Calculated properties

Crystal & Space group & Case & Method & Remark & Result \\
\hline
clean wz-ZnO(10$\bar{1}$0) surface & - & F atom (bonded to Mo; F-Mo 1.83 Å; one of 2 alike) of intact adsorbed MoF6, adsorbed at an areal density of 0.75/nm² & r²SCAN on r²SCAN+rVV10 geometries & at best metastable, as a reacted form is lower; a bond of the surface opens & Bader effective charge of fluorine in the ground state -0.53 e \\
CH3 adsorbed on Ir(211) precovered with 1.6 (EtCp) per nm² & - & 1.82 nm² cell & r²SCAN+rVV10//rev-vdW-DF2 & the same calculation in rev-vdW-DF2 missed its lab check on clean surfaces & surface binding energy of the adsorbate, E$_{b}$ (negative if bound) -2.61 eV \\
the reaction Si2H6* → 2 SiH3* on Si-terminated IrSi(011) (axes b < a < c) precovered with 2.5 CH2CHCH2 per nm² & - & 1.57 nm² cell & harmonic transition-state theory on RPBE//rev-vdW-DF2 & it may split as it lands; the path may rise further; only an estimate, as no saddle converged; the reactant is unbound in this method, so this means little & 200 °C forward rate constant, log10(k/s⁻¹) -0.4; 300 °C forward rate constant, log10(k/s⁻¹) 1.5; 400 °C forward rate constant, log10(k/s⁻¹) 2.9 \\
(31$\bar{4}$4) twin boundary in titanium with the hexagonal close-packed structure & - & - & r²SCAN & r2SCAN puts another bulk phase lower; may depend on the cell's size & radius of the largest empty sphere, measured to the nearest atom center 2.07 Å \\
monoclinic hafnium oxide & - & Te$_\text{O}$ center, charge -1, spin 1/2, on the O site with 3 Hf at a mean 2.08 Å, about C1 symmetry, nucleus: Te with 4 Hf at 2.58 to 2.91 Å and 4 O at 2.68 to 2.95 Å, part of the defect, 2.58 Å from the atom with the most spin & HSE & - & atomic spin population (Voronoi partitioning) 0.010 electrons; s-orbital spin population in the atom's PAW sphere -0.001 electrons; l = 1 component of the spin population in the atom's PAW sphere -0.007 electrons; d-orbital spin population in the atom's PAW sphere 0.008 electrons \\
amorphous In2O3 & - & O atom (neighbours In at 2.12 Å (which has 5 O), In at 2.14 Å (6 O), In at 2.22 Å (5 O), In at 2.28 Å (6 O)), defect-free, quenched sample 7, 1 eV broadening, energy scale calibrated to ZnO's measured peak & LAK with a full core hole on r²SCAN geometries & such values missed their lab check; a learned potential made the glass & photon energy at which the O K-edge absorption cross section first reaches 0.25 Mb 531.74 eV; O K-edge XAS centroid (528–548 eV) 538.18 eV; O K-edge XAS peak position (1st of 2 peaks) 533.4 eV; position of the 2nd of 2 oxygen K-edge absorption peaks 539.6 eV \\
monoclinic zirconia & - & O$_\text{i}$–Cl$_\text{O}$ complex, charge -2, spin 1/2, on the O site with 3 Zr at a mean 2.09 Å, about C1 symmetry, nucleus: Zr with 6 O at 2.11 to 2.28 Å and 1 Cl at 2.48 Å, with the most spin & HSE & - & atomic spin population (Voronoi partitioning) 0.426 electrons; s-orbital spin population in the atom's PAW sphere 0.034 electrons; l = 1 component of the spin population in the atom's PAW sphere -0.001 electrons; d-orbital spin population in the atom's PAW sphere 0.317 electrons; f-projected spin magnetization within the atom's PAW sphere 0.001 electrons \\
gaseous Bi(OH)2 & - & name: dihydroxobismuth & G0W0@ωB97X-D3(BJ)//ωB97X-D3(BJ) & not checked against measurements & ionisation energy of occupied level 1, counted from the highest, degenerate levels grouped 7.9 eV; ionisation energy of occupied level 2, counted from the highest, degenerate levels grouped 10.8 eV; ionisation energy of occupied level 3, counted from the highest, degenerate levels grouped 11.1 eV; ionisation energy of occupied level 4, counted from the highest, degenerate levels grouped 12.1 eV; ionisation energy of occupied level 5, counted from the highest, degenerate levels grouped 12.3 eV; ionisation energy of occupied level 6, counted from the highest, degenerate levels grouped 14.4 eV \\
gas-phase dissociative ionization e⁻ + ZrH(NHMe)3 → ZrH(NHMe)2⁺ + NHMe + 2 e⁻ & - & - & CCSD(T)//ωB97X-D3(BJ) & not checked against measurements & thermodynamic threshold energy at 0 K 10.11 eV \\
the aqueous cleavage of the Ti-N bond of Ti(OH)3-NH2 (a cluster model of the oxidised surface of a nitride of Ti) by H2O2 (keeping its O-O bond) & - & 3 further explicit waters, etchant at 1 mol/L, a path on which the metal first binds the new group & ωB97M-V/SMD//B3LYP-D4 & this method missed its lab check; no saddle was found, so a constrained structure stands in for it; includes the metal's uptake of water; the metal may hold too few waters & free energy of the Ti–O bond-forming transition state TS1 relative to the isolated reactants at 25 °C 0.5 kJ mol⁻¹ \\
amorphous InGaZnO_x (In/Ga/Zn molar ratio 1/4/1) & - & In atom (bonded to 5 O; 3.93 Å from the defect) at an O vacancy (charge +2; the missing O was bonded to 3 Ga; nearest metals Ga at 2.4 Å, Ga at 2.7 Å, Ga at 2.9 Å, Ga at 3.3 Å and Ga at 3.5 Å) & r²SCAN & not checked against measurements; a learned potential made the glass; without the cell's charged background, about 0.2 eV higher per unit of positive charge; with the core hole its sign may differ & In 1s XPS binding energy shift (initial-state approximation) referenced to the mean of all In sites in the defect-free film -0.15 eV; defect-induced initial-state shift in the In 1s binding energy of the same atom -0.01 eV \\
adsorbed CH$_{3}$CHNCH$_{3}$ → adsorbed CH$_{3}$CNCH$_{3}$ + adsorbed H on θ-CuAl$_{2}$(101) with Al/Cu termination & - & - & rev-vdW-DF2 & this method missed its lab check & activation barrier relative to the adsorbed reactant 0.89 eV; E$_{TS}$ relative to the gas-phase reactant -0.47 eV \\
4H-silicon carbide & P6$_{3}$mc & Be$_\text{Si}$–B$_\text{C}$ complex, 4H polytype, charge 0, spin 1/2, on the hexagonal site of Si and the quasi-cubic site of C, about Cs symmetry, nucleus: Si with 3 C at 1.87 to 1.90 Å and 1 B at 1.93 Å, 1.93 Å from the atom with the most spin & HSE & this charge is never the stable one; probably depends on the cell's size & atomic spin population (Voronoi partitioning) 0.000 electrons; s-orbital spin population in the atom's PAW sphere -0.001 electrons; l = 1 component of the spin population in the atom's PAW sphere -0.003 electrons; d-orbital spin population in the atom's PAW sphere 0.003 electrons \\
SiO$_{2}$/GaN (polar faces) & - & O vacancy (charge 0; 2.5 Å into the amorphous SiO2 from the interface at the Ga face (0001) of GaN; nearest its centre are Si at 1.4 Å, Si at 1.4 Å and O at 2.1 Å) in a stack & PBEsol on HSE06 geometries & atoms' shifts narrowly missed their lab check; one small model of the interface & initial-state ΔBE(Si 2p) due to the defect (single atom, lower ΔBE of 2 site types 1.4 Å from defect center) -0.31 eV; initial-state Si 2p core-level shift (CLS) in binding energy due to the defect for a single atom at 1.4 Å from its centre (higher in value of 2 inequivalent sites there) -0.10 eV; initial-state O 1s binding energy shift due to the defect, for a single atom 2.1 Å from the defect centre 0.49 eV; initial-state O 1s binding energy shift due to the defect, for a single atom 2.2 Å from the defect centre 0.06 eV; initial-state O 1s binding energy shift due to the defect, for a single atom 2.5 Å from the defect centre -0.07 eV; defect-induced O 1s core-level binding energy shift (initial-state approximation, single atom at 2.6 Å from the defect centre, 3rd highest in value of 3 groups there) -0.10 eV \\
AlSb (F-43m) at 6.25% Si occupancy of the Sb site (1.1×10²¹ Si atoms per cm³) & - & periodic doping, neutral charge state, lattice vectors held at pristine r2SCAN+rVV10 values, SOC off & TASK on r²SCAN geometries & not checked against measurements & number of delocalised holes introduced per dopant 1 \\
bare RuO2(110) & - & ordered monolayer of the phosphonic acid C6H7O3P (R-PO(OH)2 → RPO3H* + H*, R = phenyl, H* on a surface anion), 2.55 molecules per nm², 1 per cell & rev-vdW-DF2 & this kind of calculation missed its lab check; r2SCAN+rVV10's magnetism here may be an artefact; such changes were mostly too negative; without spin, though the layer may be magnetic & ΔΦ -1.08 eV \\
La-substituted polar orthorhombic HfO$_{2}$ with La on 6.25% of cation sites, having compensating vacancies on 1.56% and uncompensated vacancies on 3.12% of its O sites & - & stress-free cell, one SQS of composition Hf$_{30}$La$_{2}$O$_{61}$, uniform +P to -P reversal, polar ↔ spacer layers & LDA & the same calculation in r2SCAN+rVV10 missed its lab check; an electronic state is unsure; real films switch at far lower fields & intrinsic coercive field from max. dE/dP along the path, forward switching 13.1 MV/cm; backward intrinsic coercive field (maximum-slope estimate from the switching path) 8.3 MV/cm \\
W(110), with half a layer of O in threefold hollows (2×1) & - & surface W atom (bonded to H, O and 10 W; 1.1 Å below the adsorbate-free surface's top heavy atom) beside the adsorbed product of the step N2H4 → NHNH2* + H* (N2H4 dissociates at a bond to H), coverage 0.88 per nm² & PBEsol ΔSCF on r²SCAN+rVV10 geometries & its lab check passed, but had no case like this; the product may have lower forms & binding energy of the W 4f7/2 photoemission line (zero at the Fermi level, calibrated using one measured line) 31.55 eV; ΔE$_{B}$(W 4f7/2) relative to the substrate line 0.16 eV \\
amorphous InGaZnO_x (In/Ga/Zn molar ratio 2/1/3) & - & Zn atom (bonded to 3 O at 1.89 to 1.93 Å), defect-free, melt-quenched sample 7 & r²SCAN & such values missed their lab check; a learned potential made the glass & QCC C_Q for Zn-67 51.9 MHz; quadrupolar asymmetry parameter η$_{Q}$ 0.06 \\
amorphous In-Ga oxide (In:Ga = 1:2) & - & In atom (with a share of the trapped electrons; neighbours O at 2.10, 2.10 and 2.14 Å; nearest metal Ga at 2.54 Å; 4.96 Å from the defect) at interstitial H (charge -1; as a hydroxyl; nearest metals Ga at 2.4 Å, Ga at 2.4 Å, Ga at 2.5 Å, In at 2.6 Å and Ga at 3.1 Å) & r²SCAN & not checked against measurements; a learned potential made the glass; metals trap two of the electrons, and in HSE06 such forms are almost never as stable as charge +1; includes a lasting rearrangement of the glass; without the cell's charged background, about 0.2 eV higher per unit of positive charge; with the core hole its sign may differ & In 1s XPS binding energy shift (initial-state approximation) referenced to the mean of all In sites in the defect-free film 0.10 eV; defect-induced initial-state shift in the In 1s binding energy of the same atom 0.24 eV \\
Ru & P63/mmc & Mn-O pair (Mn on Ru's site and interstitial O), 96-site supercell, 3.22 Å apart, sharing 2 host neighbours, O beside 4 Ru & r²SCAN & - & minimum O-Ru distance 1.87 Å \\
rhodium silicide & Pnma & vacancy-mediated migration of Al, Si-substitutional, in a pair with V_Si, axes chosen so that c > a > b, rich limits at Δμ$_{i}$ = 0 or zero vacancy formation energy, whichever is reached first, without other compounds & RPBE on r²SCAN geometries & the same calculation in r2SCAN missed its lab check; diffusion in real samples may be far faster & Rh-rich activation energy for diffusion via equilibrium vacancies 2.00 eV; Si-rich activation energy for diffusion via equilibrium vacancies 3.58 eV \\
the reaction AlH(CH3)2Cl* + NiCl* → Al(CH3)2Cl* + NiHCl* on Al-terminated NiAl(100) & - & - & harmonic transition-state theory on r²SCAN+rVV10//rev-vdW-DF2 & the same calculation in rev-vdW-DF2 missed its lab check on barriers; further bonds break past the saddle & base-10 logarithm of the per-site reverse rate constant in s⁻¹ at 300 °C and unit coverages 3.2 \\
alpha-alumina & - & Re$_\text{Al}$ center, spin-polarized, total moment 2 μB at charge state 0 and 1 μB at charge state -1 & DD-r²SCAN & such values missed their lab check & ΔE$_{rel}$ at q = 0, initial geometry q = -1 1.25 eV; Huang–Rhys S of the final charge state 0 after a vertical transition at the geometry of charge state -1 17; energy of the effective phonon mode at charge 0, 1D configuration coordinate for the 0/-1 transition 63 meV; ΔE$_{rel}$ at q = -1, initial geometry q = 0 1.13 eV; Huang–Rhys S of the final charge state -1 after a vertical transition at the geometry of charge state 0 16; energy of the effective phonon mode at charge -1, 1D configuration coordinate for the 0/-1 transition 60 meV \\
Si(111), with one OH on each top Si atom & - & band of the Si-O stretch of OH bonded to Si (4 modes per cell) at the reacting site after the step O-H* + SiMe3(NMe2) → O-SiMe3* + HNMe2, 1.2 nm² cell & GGA-PBEsol & an idealized termination; the product may have lower forms & mean harmonic wavenumber weighted by IR intensity 796 cm⁻¹ \\
amorphous Ga-Zn oxide (Ga:Zn = 1:1) & - & O atom (bonded to 2 Ga and 1 Zn; 3.38 Å from the defect) at an O vacancy (charge +2; the missing O was bonded to 2 Ga and 1 Zn; nearest metals Zn at 1.8 Å, Ga at 2.0 Å, Ga at 2.4 Å, Ga at 3.0 Å and Zn at 3.2 Å) & r²SCAN & such values missed their lab check; a learned potential made the glass & C_Q (e²qQ/h) of ¹⁷O 5.74 MHz; quadrupolar asymmetry parameter η$_{Q}$ 0.29 \\
disilicon dinitride oxide & Cmc2$_{1}$ & F$_\text{O}$–Al$_\text{Si}$ complex, charge -1, spin 1/2, about C1 symmetry, nucleus: N with 2 Si at 1.69 to 1.70 Å and 1 Al at 1.87 Å, 3.72 Å from the atom with the most spin & HSE & this charge is never the stable one & ¹⁴N principal hyperfine coupling constant (smallest in magnitude) 16.0 MHz; ¹⁴N principal hyperfine coupling constant (middle by magnitude) 16.1 MHz; ¹⁴N hyperfine A-tensor eigenvalue with the largest absolute value 20.6 MHz; core contribution to A$_{iso}$(¹⁴N) -1.06 MHz \\
unfunctionalized RuAl(110) & - & ordered monolayer of the thiol C11H25NS (R-SH → RS* + ½ H2, R = 11-aminoundecyl), coverage 3.99 molecules nm⁻², 1 per surface cell & optB88-vdW on rev-vdW-DF2 geometries & this kind of calculation missed its lab check; r2SCAN+rVV10's magnetism here may be an artefact; such changes were mostly too negative; noisy by about 0.05 eV & ΔΦ -0.40 eV \\
gaseous Sc(NCO)3 & - & name: tris(isocyanato)scandium & r²SCAN-D4//ωB97X-D3(BJ) & not checked against measurements; this method's vertical and adiabatic electronic energies are in an impossible order, so at least one is poor & ionization energy without geometry relaxation 9.83 eV; adiabatic ionization energy 9.93 eV \\
zinc telluride & - & H$_\text{i}$ center, charge -1, defect conc. 1E20 cm-3, w/o free-carrier scattering & HSE06 (partly with r²SCAN force constants) + T-matrix and Boltzmann transport & the same calculation in r2SCAN missed its lab check on dopants that give free carriers; the defect's scattering is probably a little low; rough, as an atom is too loosely held to be harmonic & lattice thermal conductivity at 300 K with defect scattering from force-constant changes only (defect mass neglected) 6.81 W/(m K) \\
OH-terminated amorphous SiO$_{2}$ (4.1 OH nm⁻²) & - & reaction O-H* + O-Al(NMe2)2* → (O)2Al(NMe2)* + HNMe2 (later ligand exchange; following O-H* + Al(NMe2)3 → O-Al(NMe2)2* + HNMe2; the grafted Al is bonded to one O and one OH of the surface), slab area 1.45 nm² per cell & r²SCAN+rVV10 & one patch of a glass that a learned potential made & TS bond length of the new H-N bond 1.22 Å; TS bond length of the new Al-O bond 2.67 Å; TS bond length of the scissile O-H bond 1.28 Å; TS bond length of the scissile Al-N bond 1.88 Å; imaginary wavenumber of the transition state (lower limit) 369 cm⁻¹ \\
gas-phase dissociative ionization e⁻ + Ru(MeCp)H → Ru(MeCp) + H⁺ + 2 e⁻ & - & - & CCSD(T)//ωB97X-D3(BJ) & not checked against measurements; some of this molecule's thresholds have a large triples correction & thermodynamic threshold energy at 0 K 16.93 eV \\